Simulation summary

Calculations on CN3Ti3W (P4/mmm) with DFT-PBEsol yield a V/N of 10 Å³ per atom. Calculations on Al2LaSiSn (P3m1) with DFT (LDA) yield a V/N of 23 Å³ per atom.